{"compound": "Ir in place of one Al atom in the top plane of the Al-terminated RuAl(100) surface", "method": "rev-vdW-DF2", "height of Ir above the clean surface's top atoms [Å]": 0.24, "displacement of Ir from the lattice site [Å]": 0.24, "distance from Ir to the nearest Ru [Å]": 2.63, "distance from Ir to the nearest Al [Å]": 2.84, "Bader charge of Ir [e]": -0.95, "largest displacement of a host atom [Å]": 0.19}
{"compound": "Pbcn Hf0.5Zr0.5O2 (110) slab in vacuum (4 cation layers)", "system": "indexed with a = 5.0 Å, b = 5.7 Å, c = 5.2 Å, alternating Hf/Zr layers, coverage of 3 H2O per 39 Å² surface cell on each side", "method": "PBEsol on r2SCAN+rVV10 geometries", "remark": "not checked against measurements", "energy of the crystal that it was cut from relative to the bulk monoclinic (P21/c) phase [meV per cation]": 146.6}